DFT results

optB88-vdW//rev-vdW-DF2 run on MoO2I2 on CO/Mo(110) at a precoverage of 10.7 CO/nm², supercell area of 1.12 nm² (remark: the same calculation in rev-vdW-DF2 missed its lab check on clean surfaces; the layer rearranges into a higher form than its reference, and a lower one may exist) finished: chemisorption or physisorption energy (negative if bound) = -1.38 eV